Computed values

B2 YRh [Pm-3m, #221], (211) surface plane by r2SCAN+rVV10 -> surface energy 1.74 J/m2
triclinic Cl2 F1 Nb1 O1 [P-1, #2] by DFT-HSE06 -> theoretical band gap 3.08 eV
C15 YIr2 [Fd-3m, #227] by DFT-PBE -> density 14.44 g/cm³, cohesive energy 7.09 eV/atom, states at Fermi level 0.56 per eV per atom
Tl2MgS2 [Ibam] by r2SCAN+rVV10 -> net magnetic moment 0.00 μB/atom
orthorhombic C1 N4 Si2 [Aea2, #41] by DFT-r2SCAN -> volume 13.1 Å³/atom
orthorhombic As2 K2 Si1 [Ibam, #72], Ge_As by r2SCAN+rVV10, against HSE06's band edges -> defect's donor level, below the conduction-band bottom 1.71 eV, dopant's acceptor level above the valence-band top 0.99 eV, defect's deepest level, from the nearer band edge 0.72 eV
OsAl (B2) for Al richness = 0.8 by PBE (five facets) -> mean surface energy 1.78 J/m², share of {100} facets 62.6 %, spread of the work function 618 meV, mean surface stress -0.676 N/m
orthorhombic Pt2 Rb2 Sn1 [Immm, #71] by DFT-PBE -> density 7.59 g/cm³, energy above competing phases 22 meV/atom, cohesive energy 3.40 eV/atom, states at Fermi level 0.53 per eV per atom